Calculated properties

a-InGaZnO (In:Ga:Zn = 5:1:3), In atom (bonded to 6 O; 2.52 Å from the defect) at interstitial H (charge -1; as a hydroxyl; nearest metals Zn at 2.4 Å, In at 2.5 Å, In at 2.6 Å, In at 2.9 Å and In at 3.1 Å) by LAK on r²SCAN geometries (remark: such values missed their lab check, which had only other elements; a learned potential made the glass; it may ionize in a larger cell; metals trap two of the electrons, and in HSE06 such forms are almost never as stable as charge +1; includes a lasting rearrangement of the glass; the sign means little, as η is near 1) -> QCC C_Q for In-115 -93 MHz
tricarbonyl(2,3-dimethylbutadiene)ruthenium adsorbed on amorphous Si3N4 with 4.3 NH2 and 4.3 NH per nm², coverage 0.86 per nm², intact by r²SCAN+rVV10 (remark: one small patch, and a learned potential made the glass; the surface is metastable, as it has a lower form) -> net Bader charge of the adsorbate -0.03 e, ΔE_vac on adsorption 0.29 eV
adsorbed SiICH3 on Si/Ti-terminated Ti5Si3(0001) by rev-vdW-DF2 (remark: the program warned about an electronic state) -> net Bader charge of the adsorbate -0.91 e, adsorption-induced work function shift Δφ for a surface area of 1.44 nm² per adsorbate 0.06 eV, highest harmonic vibrational frequency of the adsorbate 3036 cm^-1
gas-phase dissociative ionization e⁻ + SiMe(OMe) → SiMe + OCH3⁺ (rearranged) + 2 e⁻ by B2GP-PLYP-D3(BJ)//ωB97X-D3(BJ) (remark: not checked against measurements) -> thermodynamic energy threshold E_thr at 0 K 11.89 eV
oxygen vacancy in amorphous InGaZnO4 (cooling rate 270 K/ps), mean over samples by DD-PBE0 (remark: a learned potential made the glass; not checked against measurements) -> E_CBM − ε(+2/0), each charge state in its own ground-state site 0.28 eV
gaseous SiHFClI⁺, doublet, cation of: chlorofluoroiodosilane by ωB97X-D3(BJ) -> Hirshfeld spin density on H 0.00, Hirshfeld spin density on F 0.00, Hirshfeld spin density on Cl 0.06, Hirshfeld spin density on I 0.93
atomic hydrogen incorporated interstitially just below the Si-terminated (111) facet of NiSi2, the most weakly bound atom of an adsorbed layer of 9.8 H atoms/nm² (5 per cell), with the others left on the surface, most stable site up to 2.58 Å deep by rev-vdW-DF2 -> z(H) − z(top atoms of clean surface) -2.22 Å, H–Ni nearest-neighbour distance 1.67 Å, H–Si nearest-neighbour distance 1.74 Å, minimum separation between this H and the remaining H adatoms 4.22 Å, Bader charge of the hydrogen atom -0.43 e
reactant complex of the gas-phase abstraction Ru(cymene)(chd) + H → Ru(cyclo[CH2CHCHCHCHCH])(cymene) + H2, doublet; chd: 1,3-cyclohexadiene, cymene: p-cymene by PW6B95-D3(BJ)//ωB97X-D3(BJ) (remark: not checked against measurements) -> enthalpy relative to the separated reactants at 298 K -77.8 kJ/mol
a-InGaZnO (In:Ga:Zn = 3:2:1), O atom (neighbours Ga at 1.96 Å (which has 5 O), Ga at 1.97 Å (5 O), In at 2.21 Å (4 O), In at 2.28 Å (6 O); 3.82 Å from the defect) at an O vacancy holding one H (charge 0; as H on metal; the missing O was bonded to 1 In, 1 Ga and 1 Zn; nearest metals Ga at 1.9 Å, In at 2.0 Å, Zn at 2.3 Å, In at 2.8 Å and Ga at 3.0 Å) by r²SCAN (remark: a learned potential made the glass; it may ionize in a larger cell; this form is never the stable one in HSE06) -> s contribution to the local spin moment in the PAW sphere 0.007 electrons, p-orbital spin population in the atom's PAW sphere 0.050 electrons
a-InGaZnO (In:Ga:Zn = 5:1:6), O atom (bonded to 3 In and 1 Zn; 1.64 Å from the defect) at interstitial H (charge -1; as a hydroxyl; nearest metals In at 2.5 Å, In at 2.6 Å, Zn at 2.6 Å, Zn at 2.7 Å and In at 2.9 Å) by HSE06 on r²SCAN geometries (remark: such values missed their lab check; a learned potential made the glass; it may ionize in a larger cell; metals trap two of the electrons, and in HSE06 such forms are almost never as stable as charge +1; includes a lasting rearrangement of the glass) -> ¹⁷O QCC (C_Q) -1.48 MHz
*SiBr3N(CH3)2 → *N(CH3)2 + *SiBr3 on the Si-terminated (111) facet of C54-TiSi2 by r²SCAN+rVV10//rev-vdW-DF2 (remark: not checked against measurements) -> ΔE of reaction with adsorbates at infinite separation -0.62 eV
Pca2_1 Hf0.5Zr0.5O2:(La,Y) with 3.12% La and 3.12% Y on the cation sublattice and 1.56% charge-compensating V_O on the O sublattice, stress-free, one quasi-random Hf15Zr15LaYO63 cell, single domain, axis 1 the long one and 3 along the polarization as counted from fluorite by GGA-PBEsol (remark: not checked against measurements) -> stiffness matrix element C44 82 GPa, stiffness matrix element C55 80 GPa, stiffness matrix element C66 112 GPa
Si2N2O (Cmc21), N on O's site, charge -1, Cs symmetry by r²SCAN -> mean N–Si distance (defect N to 2 Si neighbours) 1.618 Å, total spin magnetic moment 0 μ_B
GaZr2 (I4/mcm), r2SCAN structure by r²SCAN with spin–orbit coupling + Boltzmann transport with a constant mean free path (remark: not checked against measurements) -> three-axis average of the transverse orbital MR at a field-mean free path product of 100 T nm 3.1 %, three-axis average of the transverse orbital MR at a field-mean free path product of 1000 T nm 59 %, longitudinal orbital MR (three-axis average, field × mean free path = 100 T nm) 1.4 %, longitudinal orbital MR (three-axis average, field × mean free path = 1000 T nm) 22 %
gaseous RhI3, name: rhodium triiodide by B2GP-PLYP-D3(BJ)//ωB97X-D3(BJ) (remark: not checked against measurements; a ground state's spin is unsure; not a one-electron transition, so may not be a spectrum's first strong band; probably a little low, as the bonds to iodine come out too short) -> E(neutral) − E(anion) at the anion's equilibrium geometry 4.05 eV
WSi2, (1 1 -1)-oriented surface, C11b structure, unreconstructed, vicinal to (110), lowest-energy edge termination in PBEsol at midway chemical potentials, whose least coordinated atom is Si with 5 neighbours, with 1 more Si atom per period than the crystal and its terraces would have by LDA on rescaled PBEsol geometries (remark: not checked against measurements) -> E_surf (chemical potentials midway between the pure elements' limits) 2.46 J/m²
Si3N4/Al0.25Ga0.75N (polar faces), N atom (bonded to 1 Si at 1.94 Å and 3 Ga at 1.97 to 2.13 Å; 1.9 Å from the defect's centre; 0.6 Å into the Al0.25Ga0.75N from the interface at the N face (000-1) of Al0.25Ga0.75N) at a Si dangling bond (backed by three N) (charge +1; 0.6 Å into the amorphous Si3N4 from the interface at the N face (000-1) of Al0.25Ga0.75N) in a stack by PBEsol ΔSCF on HSE06 geometries (remark: atoms' shifts narrowly missed their lab check; one small model of the interface) -> N 1s core-level shift (CLS) referenced to the same atom in the defect-free cell 1.64 eV, initial-state term of ΔEB(N 1s) relative to the same atom in the defect-free model 1.77 eV, N 1s ΔBE, final-state part (with defect minus without, same atom) -0.13 eV
Si3H8(ads) → SiH3SiHSiH3(ads) + H(ads) on CoSi2(111) (Si termination, Si precoverage 16.1 nm⁻²), 1.12 nm² cell by harmonic transition-state theory on rev-vdW-DF2 (remark: this method missed its lab check on clean surfaces' barriers) -> 200 °C forward rate constant, log10(k/s⁻¹) 7.6, 300 °C forward rate constant, log10(k/s⁻¹) 8.4, 400 °C forward rate constant, log10(k/s⁻¹) 9.0, log10(k_rev/s⁻¹) at 300 °C, per site at unit coverages 0.6, log10 of the reactive sticking coefficient at 300 °C -4.1
gas-phase reaction SnH3(OtBu) → SnH3 + OtBu by a collision-limit estimate on PBE0-D3(BJ) (remark: not checked against measurements) -> log10(k∞,max/s⁻¹) at 200 °C -15.7, log10(k∞,max/s⁻¹) at 300 °C -9.8, log10(k∞,max/s⁻¹) at 400 °C -5.6
H-transfer step from adsorbed CCH2CH2CCCHCHC to the Ru(0001) surface, CCH2CH2CCCHCHC* → CCHCH2CCCHCHC* + H* by r²SCAN+rVV10//rev-vdW-DF2 (remark: the same calculation in rev-vdW-DF2 missed its lab check) -> activation energy from the adsorbed reactant 0.46 eV
isolated neutral Sr–Tl diatomic system, lowest electronic state found, spin-unrestricted by scalar-relativistic r²SCAN -> spin-squared expectation value ⟨S²⟩ at 0.8 Å 0.76, spin-squared expectation value ⟨S²⟩ at 0.9 Å 0.76, spin-squared expectation value ⟨S²⟩ at 1 Å 0.76, spin-squared expectation value ⟨S²⟩ at 1.1 Å 0.76, spin-squared expectation value ⟨S²⟩ at 1.2 Å 0.76, spin-squared expectation value ⟨S²⟩ at 1.3 Å 0.76
aqueous conversion of Si(OH)(NH2)2(NHSiH3) and H3PO4 into SiH3(NH2) and Si(OH)(NH2)2(OP(O)(OH)2), undissociated molecules at 1 mol/L in pure water, no explicit solvent by LC-ωPBE-D3(BJ)/SMD//B3LYP-D4 (remark: checked against only a few measurements) -> free-energy change ΔG from reactants to products at 25 °C -65.9 kJ/mol
HCl(ads) → Cl(ads) + H(ads) on γ-TiAl(110) (Al-terminated) by r²SCAN+rVV10//rev-vdW-DF2 (remark: the same calculation in rev-vdW-DF2 missed its lab check; the slab's lower magnetic state isn't used) -> activation energy from the adsorbed reactant 0.07 eV, transition-state level on the energy profile, with the gas-phase reactant as zero -0.17 eV
the reaction H2O* + Cl* → HCl* + OH* on Ni/Si-terminated NiSi(111) by harmonic transition-state theory on optB88-vdW//rev-vdW-DF2 (remark: the same calculation in rev-vdW-DF2 missed its lab check on barriers) -> base-10 logarithm of the per-site forward rate constant in s⁻¹ at 200 °C and unit coverages 9.3, base-10 logarithm of the per-site forward rate constant in s⁻¹ at 300 °C and unit coverages 9.8, base-10 logarithm of the per-site forward rate constant in s⁻¹ at 400 °C and unit coverages 10.2, log10(k_rev/s⁻¹) at 300 °C, per site at unit coverages 11.4